[r²SCAN+rVV10//rev-vdW-DF2] IrH(CO)₃* → Ir(CO)₃* + H* on Ir(111) (remark: the same calculation in rev-vdW-DF2 missed its lab check): energy barrier for the surface reaction from the adsorbed initial state = 0.14 eV